First-principles data

Compound & Theory & Remark & Result \\
\hline
InGaAs2(100) [zincblende (110)] covered by ZnTe(110) & r2SCAN+rVV10 with HSE06 band edges & - & barrier height for holes going from ZnTe to InGaAs2 -0.265 eV; barrier height for electrons going from InGaAs2 to ZnTe 1.21 eV \\
RbTbS2(0001) covered by MgAl2Se4(0001) & r2SCAN+rVV10 with HSE06 band edges & 4f levels left out & barrier height for holes going from MgAl2Se4 to RbTbS2 -1.44 eV; barrier height for electrons going from RbTbS2 to MgAl2Se4 -2.61 eV \\
cubic C(110) covered by cubic ZnS(110) & r2SCAN+rVV10 with HSE06 band edges & - & barrier height for holes going from ZnS to C -0.630 eV; barrier height for electrons going from C to ZnS -2.53 eV \\
SnO(001) covered by cubic GeTe(100) & r2SCAN+rVV10 with HSE06 band edges & - & barrier height for holes going from GeTe to SnO 0.180 eV; barrier height for electrons going from SnO to GeTe 0.219 eV \\
F-43m AlAs(110) on F-43m AlP(110) & r2SCAN+rVV10 with HSE06 band edges & - & barrier height for holes going from AlAs to AlP 0.718 eV; barrier height for electrons going from AlP to AlAs 0.433 eV \\
Ag2SO4(001) covered by MgMoN2(10-10), coincidence cell 2 & r2SCAN+rVV10 with HSE06 band edges & - & barrier height for holes going from MgMoN2 to Ag2SO4 2.58 eV; barrier height for electrons going from Ag2SO4 to MgMoN2 0.699 eV \\
trigonal La2O3(0001) covered by AgScSe2(10-10), coincidence cell 2 & r2SCAN+rVV10 with HSE06 band edges & - & barrier height for holes going from AgScSe2 to La2O3 2.24 eV; barrier height for electrons going from La2O3 to AgScSe2 -1.68 eV \\
BeS(100) covered by Ba2ZrS4(001) & r2SCAN+rVV10 with HSE06 band edges & - & barrier height for holes going from Ba2ZrS4 to BeS -0.474 eV; barrier height for electrons going from BeS to Ba2ZrS4 -3.19 eV \\
SiC(110) (F-43m) covered by KBiS2(10-14) & r2SCAN+rVV10 with HSE06 band edges & - & barrier height for holes going from KBiS2 to SiC -0.811 eV; barrier height for electrons going from SiC to KBiS2 -1.34 eV \\
tetragonal ZrO2(100) covered by Bi2SiO5(100) & r2SCAN+rVV10 with HSE06 band edges & - & barrier height for holes going from Bi2SiO5 to ZrO2 0.955 eV; barrier height for electrons going from ZrO2 to Bi2SiO5 -1.00 eV \\
tetragonal HfO2(101) covered by InSb(110) & r2SCAN+rVV10 with HSE06 band edges & - & barrier height for holes going from InSb to HfO2 3.77 eV; barrier height for electrons going from HfO2 to InSb -2.44 eV \\
KYS2(0001) covered by LaSF(001) & r2SCAN+rVV10 with HSE06 band edges & - & barrier height for holes going from LaSF to KYS2 -2.34 eV; barrier height for electrons going from KYS2 to LaSF -3.24 eV \\
Fm-3m ThO2(110) on Fm-3m CaF2(110), fit 2 & r2SCAN+rVV10 with HSE06 band edges & - & barrier height for holes going from ThO2 to CaF2 2.77 eV; barrier height for electrons going from CaF2 to ThO2 -0.687 eV \\
SnO2(100) covered by TlBiTe2(10-14) & r2SCAN+rVV10 with HSE06 band edges & - & barrier height for holes going from TlBiTe2 to SnO2 2.73 eV; barrier height for electrons going from SnO2 to TlBiTe2 0.0773 eV \\
CaCd2As2(0001) covered by CaMg2As2(0001), coincidence cell 2 & r2SCAN+rVV10 with HSE06 band edges & - & barrier height for holes going from CaMg2As2 to CaCd2As2 -0.642 eV; barrier height for electrons going from CaCd2As2 to CaMg2As2 0.296 eV \\
CaF2(110) covered by RbLaO2(10-14), coincidence cell 3 & r2SCAN+rVV10 with HSE06 band edges & - & barrier height for holes going from RbLaO2 to CaF2 3.43 eV; barrier height for electrons going from CaF2 to RbLaO2 -1.31 eV \\
I4/mmm PbF4(001) on F-43m InP(100) & r2SCAN+rVV10 with HSE06 band edges & - & barrier height for holes going from PbF4 to InP -4.07 eV; barrier height for electrons going from InP to PbF4 -1.70 eV \\
R-3m MgCN2(11-20) on P-1 Mg2V2O7(001) & r2SCAN+rVV10 with HSE06 band edges & - & barrier height for holes going from MgCN2 to Mg2V2O7 2.82 eV; barrier height for electrons going from Mg2V2O7 to MgCN2 3.62 eV \\
MgTe(11-20) covered by Bi2GeO5(100) & r2SCAN+rVV10 with HSE06 band edges & - & barrier height for holes going from Bi2GeO5 to MgTe -1.90 eV; barrier height for electrons going from MgTe to Bi2GeO5 -1.48 eV \\
BaSnO3(100) covered by CaS(100), coincidence cell 3 & r2SCAN+rVV10 with HSE06 band edges & - & barrier height for holes going from CaS to BaSnO3 0.949 eV; barrier height for electrons going from BaSnO3 to CaS 1.76 eV \\
Fd-3m ZnRh2O4(100) on F-43m TaRuSb(100) & r2SCAN+rVV10 with HSE06 band edges & - & barrier height for holes going from ZnRh2O4 to TaRuSb -0.946 eV; barrier height for electrons going from TaRuSb to ZnRh2O4 0.741 eV \\
hexagonal MoTe2(0001) covered by CdZnTe2(112) [zincblende (110)] & r2SCAN+rVV10 with HSE06 band edges & - & barrier height for holes going from CdZnTe2 to MoTe2 -0.204 eV; barrier height for electrons going from MoTe2 to CdZnTe2 0.117 eV \\
R-3c Al2O3(01-12) on Pna21 BeSiN2(010) & r2SCAN+rVV10 with HSE06 band edges & - & barrier height for holes going from Al2O3 to BeSiN2 -1.67 eV; barrier height for electrons going from BeSiN2 to Al2O3 0.0234 eV \\
InP(100) covered by Mg2Sn(111), coincidence cell 4 & r2SCAN+rVV10 with HSE06 band edges & - & barrier height for holes going from Mg2Sn to InP 0.939 eV; barrier height for electrons going from InP to Mg2Sn -0.401 eV \\